[r2SCAN] AgCu2Pd5La2 (space group P4/mbm): Vzz(La) = 2.76 ×10²¹ V/m², La-site field-gradient asymmetry parameter = 0.32, La NQCC (absolute value) = 13.7 MHz, highest zero-field quadrupole resonance frequency of the La nuclei = 2.91 MHz, Vzz(Cu) = -8.05 ×10²¹ V/m², Cu-site field-gradient asymmetry parameter = 0.35
[r²SCAN+rVV10] Sn3Tl2Se6 (space group C2/m): Vzz(Tl) = -12.0 ×10²¹ V/m², Tl-site field-gradient asymmetry parameter = 0.26
[r2SCAN] RhPb2 (space group I4/mcm): Vzz(Rh) = -2.15 ×10²¹ V/m², Rh-site field-gradient asymmetry parameter = 0.00, Vzz(Pb) = -22.5 ×10²¹ V/m², Pb-site field-gradient asymmetry parameter = 0.38
[r²SCAN+rVV10] CuIrSr6 (space group C2/m): Vzz(Cu) = -1.10 ×10²¹ V/m², Cu-site field-gradient asymmetry parameter = 0.19, Cu NQCC (absolute value) = 5.88 MHz, highest zero-field quadrupole resonance frequency of the Cu nuclei = 2.96 MHz